Computed values

SrCd3O4 in Pm-3m was studied in HSE06, where its volume equals 14.0 Å³/atom.

SmMg3N3 in R3m was studied in r2SCAN, where its density equals 4.62 g/cm³.

Within r2SCAN+rVV10, Pb2GeS4 in P21/c is found to have a magnetic moment of 0.00 μB/atom.

Within r2SCAN, (C3H3N3)2(I2) in P-1 is found to have a volume of 15.9 Å³/atom.

Within PBE0, Co2O(PO4) in C2/c is found to have a volume of 10.8 Å³/atom.

Within PBEsol, LiSc2SbO6 in Pmn21 is found to have a formation energy of -2.69 eV/atom.

Within r2SCAN+D4, GeAs2S5 in P21 is found to have a volume of 28.7 Å³/atom.

Within r2SCAN+U, PbMn19O20 in I4/m is found to have a volume of 11.3 Å³/atom.

Within r2SCAN, Sc2Mn3Al4 in I4/mmm is found to have a bulk modulus of 88 GPa.

Li3Mn2OsO6 in C2/m was studied in r2SCAN, where its density equals 5.99 g/cm³, its energy above competing phases equals 189 meV/atom, its cohesive energy equals 4.85 eV/atom and its states at Fermi level equals 0.04 per eV per atom.

Within r2SCAN+D4, chalcopyrite AgGaSe2 in I-42d is found to have a magnetic moment of 0.00 μB/atom.

CaCo3V4O12 in R-3 was studied in r2SCAN linear response, where its mean-field Curie temperature by linear response equals 300 K.